DFT results

| compound | system | theory | remark | initial-state Ga 1s binding-energy shift (relative to its element's mean in the defect-free film) [eV] | initial-state Ga 1s binding-energy shift (relative to the same atom without the defect) [eV] |
|---|---|---|---|---|---|
| amorphous Ga$_2$O$_3$ | Ga atom (bonded to 5 O; 3.48 Å from the defect) at an O vacancy with one H 2.5 Å away (charge -1; as H on metal; the missing O was bonded to 3 Ga; the metals nearest to the vacant site are Ga at 1.1 Å, Ga at 1.6 Å, Ga at 2.5 Å, Ga at 3.1 Å and Ga at 3.4 Å) | r2SCAN meta-GGA | not checked against measurements; a learned potential made the glass; metals trap two of the electrons; without the cell's charged background, about 0.2 eV higher per unit of positive charge; with the core hole its sign may differ | -0.17 | 0.07 |
| a-InGaO (In:Ga = 1:5) | Ga atom (bonded to 5 O; to 4 O without the defect; 3.64 Å from the defect) at an O vacancy (charge +2; the missing O was bonded to 3 Ga; nearest metals Ga at 1.8 Å, Ga at 1.9 Å, Ga at 3.3 Å, Ga at 3.5 Å and Ga at 3.6 Å) | r2SCAN meta-GGA | not checked against measurements; a learned potential made the glass; includes a lasting rearrangement of the glass; without the cell's charged background, about 0.2 eV higher per unit of positive charge; with the core hole its sign may differ | -0.02 | -0.01 |
| a-InGaO (In:Ga = 1:2) | Ga atom (bonded to 4 O; 3.67 Å from the defect) at an O vacancy (charge +2; the missing O was bonded to 1 In and 2 Ga; nearest metals In at 2.1 Å, Ga at 2.2 Å, Ga at 2.4 Å, Ga at 3.0 Å and Ga at 3.7 Å) | r2SCAN meta-GGA | not checked against measurements; a learned potential made the glass; includes a lasting rearrangement of the glass; without the cell's charged background, about 0.2 eV higher per unit of positive charge; with the core hole its sign may differ | -0.31 | -0.19 |
| a-GaZnO (Ga:Zn = 1:1) | Ga atom (bonded to 4 O; 2.36 Å from the defect) at interstitial H (charge -1; as a hydroxyl; nearest metals Ga at 2.4 Å, Zn at 2.5 Å, Zn at 2.5 Å, Ga at 2.8 Å and Ga at 3.0 Å) | r2SCAN meta-GGA | not checked against measurements; a learned potential made the glass; metals trap two of the electrons; without the cell's charged background, about 0.2 eV higher per unit of positive charge; with the core hole its sign may differ | -0.17 | 0.23 |
| a-GaZnO (Ga:Zn = 5:1) | Ga atom (neighbours O at 1.92, 1.96 and 1.99 Å; H at 1.61 and 1.87 Å; nearest metal Ga at 3.02 Å; 1.61 Å from the defect) at an O vacancy holding two H (charge 0; as two H on metals; the missing O was bonded to 2 Ga and 1 Zn; nearest metals Ga at 1.7 Å, Ga at 1.9 Å, Zn at 2.0 Å, Ga at 3.0 Å and Ga at 3.2 Å) | r2SCAN meta-GGA | not checked against measurements; a learned potential made the glass; with the core hole its sign may differ | 0.41 | 0.03 |
| amorphous In-Ga-Zn-O (In:Ga:Zn = 1:2:1) | Ga atom (neighbours O at 1.81, 1.86, 1.88 and 1.98 Å; nearest metal Ga at 2.78 Å; 2.11 Å from the defect) at an O vacancy (charge +2; the missing O was bonded to 1 In and 2 Ga; nearest metals Ga at 2.1 Å, Ga at 2.3 Å, In at 3.2 Å, In at 3.4 Å and Ga at 3.5 Å) | r2SCAN meta-GGA | not checked against measurements; a learned potential made the glass; the structure isn't a minimum in HSE06; includes a lasting rearrangement of the glass; without the cell's charged background, about 0.2 eV higher per unit of positive charge; with the core hole its sign may differ | 0.53 | 0.58 |
| a-GaZnO (Ga:Zn = 2:1) | Ga atom (bonded to 4 O; 3.43 Å from the defect) at an O vacancy (charge 0; the missing O was bonded to 2 Ga and 2 Zn; nearest metals Ga at 1.6 Å, Ga at 1.8 Å, Zn at 2.5 Å, Zn at 2.6 Å and Zn at 2.8 Å) | r2SCAN meta-GGA | not checked against measurements; a learned potential made the glass; with the core hole its sign may differ | 0.00 | 0.32 |
| amorphous In-Ga-Zn-O (In:Ga:Zn = 2:3:1) | Ga atom (bonded to 4 O; to 5 O without the defect; 3.54 Å from the defect) at interstitial H (charge -1; as H on metal; nearest metals Ga at 1.5 Å, Ga at 2.4 Å, Ga at 2.8 Å, Ga at 3.1 Å and Ga at 3.3 Å) | r2SCAN meta-GGA | not checked against measurements; a learned potential made the glass; usually not the lowest form at this charge; includes a lasting rearrangement of the glass; without the cell's charged background, about 0.2 eV higher per unit of positive charge; with the core hole its sign may differ | -0.06 | -0.16 |
| a-InGaO (In:Ga = 3:1) | Ga atom (bonded to 4 O; 3.34 Å from the defect) at an O vacancy (charge +2; the missing O was bonded to 3 In and 1 Ga; nearest metals In at 2.1 Å, Ga at 2.4 Å, In at 2.5 Å, In at 2.7 Å and Ga at 3.3 Å) | r2SCAN meta-GGA | not checked against measurements; a learned potential made the glass; without the cell's charged background, about 0.2 eV higher per unit of positive charge; with the core hole its sign may differ | -0.11 | 0.02 |
| amorphous InGaZnO$_4$ | Ga atom (with a share of the trapped electrons; neighbours O at 1.85, 1.88 and 1.95 Å; nearest metal Zn at 2.50 Å; 1.69 Å from the defect) at an O vacancy with one H 2.2 Å away (charge -1; as H on metal; the missing O was bonded to 1 Ga and 2 Zn; the metals nearest to the vacant site are Zn at 1.6 Å, Ga at 1.7 Å, Zn at 1.7 Å, Zn at 2.7 Å and Zn at 3.3 Å) | r2SCAN meta-GGA | not checked against measurements; a learned potential made the glass; it may ionize in a larger cell; metals trap two of the electrons, and in HSE06 such forms are almost never as stable as charge +1; without the cell's charged background, about 0.2 eV higher per unit of positive charge; with the core hole its sign may differ | -0.35 | -0.21 |